Computed values

At the optB88-vdW//rev-vdW-DF2 level, adsorbed BH on the (0001) surface of ruthenium (in-plane cell area 1.02 nm²) (remark: lies above a mixture of thinner and denser layers in rev-vdW-DF2) shows a mean formation energy per adsorbate at 3.9 per nm², against BH3(g) and H2(g) of -1.74 eV and a mean formation energy per adsorbate at 9.8 per nm², against BH3(g) and H2(g) of -1.77 eV.
At the r2SCAN+rVV10 level, the etch step (*O)SiF3 + PF3(g) → *OPF2 + SiF4(g) (PF3 breaking the last Si-O back bond; once the site has reacted with 2 HF) on OH-terminated SiO2(101) (α-cristobalite, single silanols, 4.9 OH nm⁻²) (simulation cell of 1.63 nm²) shows a newly formed O–P bond distance in the product state of 1.61 Å.
According to scalar-relativistic ωB97M-V, an isolated pair of neutral Br and Lu atoms (lowest electronic state found, spin-unrestricted) (remark: unlike r2SCAN's) has a twice the total spin projection (2S_z) at 0.9 Å of 0.00 and a twice the total spin projection (2S_z) at 1 Å of 2.
According to r2SCAN+rVV10, the reaction NH2* → NH* + H* (decomposition of an adsorbed fragment; the group's H moves to a surface C atom that is two bonds from its site) at two neighbouring top atoms (C-NH2 and bare C) on otherwise H-covered 4H-SiC(000-1) (0.98 nm² cell) has a new H-C bond length in the product of 1.10 Å.
At the transition-state theory on r2SCAN+rVV10 with PBEsol's prefactor level, an isolated platinum adatom at an A step on Pt(111) (remark: this method missed its lab check on barriers; the slab's magnetism may be an artefact; the prefactor is assumed, and may be tenfold off) shows a step-edge exchange rate per path for adatom descent at 25 °C of 690000 s⁻¹, a step-edge exchange rate per path for adatom descent at 100 °C of 1.4e+07 s⁻¹, a step-edge exchange rate per path for adatom descent at 250 °C of 4e+08 s⁻¹ and a step-edge exchange rate per path for adatom descent at 400 °C of 2.7e+09 s⁻¹.
According to r2SCAN+rVV10, I2 adsorbed on bare Cu(111) (coverage 1.14 per nm², reacted: split into 2 × I (on Cu), 1 I-I bond opened) has a QTAIM net charge on the adsorbate's original atoms of -0.61 e and a ΔΦ of -0.20 eV.
According to detailed balance with unit sticking on r2SCAN+rVV10//rev-vdW-DF2, surface fragment Al(Me-amd)(CH3)2 on the Al/Ni-terminated (110) face of NiAl (Me-amd: N,N'-dimethylacetamidinate) (remark: the same calculation in rev-vdW-DF2 missed its lab check on binding energies) has a common logarithm of the desorption rate coefficient k_des in s⁻¹ at 200 °C of 5.5, a common logarithm of the desorption rate coefficient k_des in s⁻¹ at 300 °C of 8.2 and a common logarithm of the desorption rate coefficient k_des in s⁻¹ at 400 °C of 10.0.
At the r2SCAN+rVV10 level, a slab model of the monoclinic HfO2 (011) surface (P21/c, free-standing, 8 cation layers) (each face with 3 extra O in peroxide form per 37 Å² surface cell) (remark: not checked against measurements) shows a mean d(M–O_3c) on the lower-E_vac face of 2.12 Å, an average Bader charge of O bonded to 3 cations at the surface with the lower vacuum level of -1.29 e, a mean bond length of peroxide O bound to 2 cations (at the face with the lower vacuum level) of 2.17 Å, a mean Bader charge of peroxide O bound to 2 cations (at the face with the lower vacuum level) of -0.65 e, a mean bond length of peroxide O bound to 3 cations (at the face with the lower vacuum level) of 2.17 Å and a mean Bader charge of peroxide O bound to 3 cations (at the face with the lower vacuum level) of -0.72 e.
At the r2SCAN+rVV10 level, P21/c ZrO2 co-doped with 12.5% La and 6.25% Ge on the cation sublattice, charge-compensated by vacancies on 3.12% of O sites (0 GPa, Zr26La4Ge2O62 quasirandom supercell, single configuration) (remark: not checked against measurements) shows an orientationally averaged ε∞ of 4.77.
According to HSE06 on r2SCAN geometries, an O atom (bonded to 1 In and 3 Zn; 3.35 Å from the defect) at interstitial H (charge +1; as a hydroxyl; nearest metals Zn at 2.3 Å, Zn at 2.6 Å, Zn at 2.6 Å, Zn at 2.7 Å and Ga at 2.8 Å) in amorphous InGaZnO4 (remark: such values missed their lab check; a learned potential made the glass) has a ¹⁷O quadrupole coupling constant (C_Q) of 3.64 MHz.
According to transition-state theory on ωB97M-V//r2SCAN+rVV10, the reaction Si-H* + BCl3 → Si-Cl* + BHCl2 on H-passivated Si(100)-2×1 with each dimer atom bonded to one H (1.18 nm² surface unit cell, gas-phase pressure of 10 Pa) (remark: r2SCAN+rVV10 missed its lab check on sticking probabilities) has a log10 of the site-normalised net rate (s⁻¹) at 150 °C, parallel reactions not considered of -5.1, a log10 of the site-normalised net rate (s⁻¹) at 250 °C, parallel reactions not considered of -4.1, a log10 of the site-normalised net rate (s⁻¹) at 350 °C, parallel reactions not considered of -3.3 and a log10 of the site-normalised net rate (s⁻¹) at 450 °C, parallel reactions not considered of -2.8.
According to LDA, the perovskite compound LaAlO3 (P-1 phase, (001) film, biaxial strain of 0%, a ≤ b in pseudocubic notation) (remark: the same calculation in r2SCAN+rVV10 missed its lab check; its symmetry isn't settled; r2SCAN+rVV10 missed a lab check of how strain shifts anatase's soft mode) has a soft TO mode frequency for E ∥ a of 175 cm-1, a soft-mode frequency ωs in the b direction of 181 cm-1, a wavenumber of the soft transverse optical phonon polarised along c of 175 cm-1, a relative contribution of the soft mode to the lattice dielectric constant along a of 0.40, a soft-mode dielectric strength normalised to the sum over all polar phonons (E ∥ b) of 0.70 and a Δε_soft/ε_ion along c of 0.37.